Simulation summary

Crystal  System  Method  Remark  Core-level Hf 4f7/2 binding-energy shift (relative to the substrate's own line) [eV]
bare monoclinic HfO2(-111)  surface Hf atom (bonded to 7 O; 1.4 Å below the surface's top heavy atom; one of 3 alike)  HSE06 ΔSCF on r2SCAN+rVV10 geometries  its lab check passed, but had no case like this; less sure for a transition metal in a compound  -0.24